{"compound": "beta-Si₃N₄", "system": "native Si interstitial, total magnetization (μB): 1 for q = -1, 0 for q = -2", "method": "DD-r2SCAN", "remark": "such values missed their lab check", "structural relaxation energy of the q = -1 state from the atomic positions of the q = -2 state [eV]": 1.65, "Huang–Rhys factor S for relaxation in charge state -1 from the geometry of charge state -2": 42, "effective vibrational energy ħΩ of the charge -1 state along the -1/-2 configuration coordinate [meV]": 35, "structural relaxation energy of the q = -2 state from the atomic positions of the q = -1 state [eV]": 0.96, "Huang–Rhys factor S for relaxation in charge state -2 from the geometry of charge state -1": 23, "effective vibrational energy ħΩ of the charge -2 state along the -1/-2 configuration coordinate [meV]": 35}
{"compound": "4H-SiC", "system": "Fe at an interstitial site, total magnetization (μB): 1 for q = -1, 0 for q = -2", "method": "r²SCAN", "remark": "such values missed their lab check", "structural relaxation energy of the q = -1 state from the atomic positions of the q = -2 state [eV]": 0.30, "Huang–Rhys factor S for relaxation in charge state -1 from the geometry of charge state -2": 4.4, "effective vibrational energy ħΩ of the charge -1 state along the -1/-2 configuration coordinate [meV]": 58, "structural relaxation energy of the q = -2 state from the atomic positions of the q = -1 state [eV]": 0.28, "Huang–Rhys factor S for relaxation in charge state -2 from the geometry of charge state -1": 4.1, "effective vibrational energy ħΩ of the charge -2 state along the -1/-2 configuration coordinate [meV]": 58}